Calculated properties

| crystal | space group | case | functional | remark | surface energy [J/m2] |
|---|---|---|---|---|---|
| SrIrBN | P4/nmm | (100) surface, 9.4 Å film | PBEsol | - | 1.68 |
| Ni3GeSi (11-20) surface | P-6m2 | 5.7 Å thick film | SevenNet-0 (machine-learned potential) | - | 1.25 |
| Cu8In intermetallic | I4/mmm | (100) surface, 15.5 Å thick film | PET-OMat-S (machine-learned potential) | - | 1.51 |
| CsCO3 (11-20) surface | R-3c | 5.9 Å thick film | PBEsol | - | 0.15 |
| La2Pt3NiIn2 intermetallic | P3m1 | (11-20) surface, 9.1 Å thick film | PET-OMat-S (machine-learned potential) | - | 0.92 |
| ScZr2Zn5 intermetallic | I4/mmm | (100) surface, 11.1 Å thick film | BEEF-vdW | doubtful: it includes the strain energy of another functional's geometry | 1.44 |
| Ta2Co3Au2 intermetallic | R-3m | (0001) surface, 19.9 Å thick film | LDA | doubtful: it includes the strain energy of another functional's geometry | 1.63 |
| Co2La2Ge2N (010) surface | C2/m | 5.9 Å thick film | SevenNet-0 (machine-learned potential) | - | 1.07 |
| Mg3BN3 | P4/mmm | (110) surface, 8.7 Å film | HSE06 | - | 0.76 |
| Ag4Cu intermetallic | I4/m | (100) surface, 9.5 Å thick film | HSE12 | doubtful: it includes the strain energy of another functional's geometry | 0.99 |
| lanthanum platinum palladium silicide LaPt2PdSi2 | P-3m1 | (11-20) surface, 10.5 Å thick film | r2SCAN | - | 1.47 |
| BaCaZnIn intermetallic | F-43m | (110) surface, 13.9 Å thick film | HSE06 | doubtful: it includes the strain energy of another functional's geometry | 0.52 |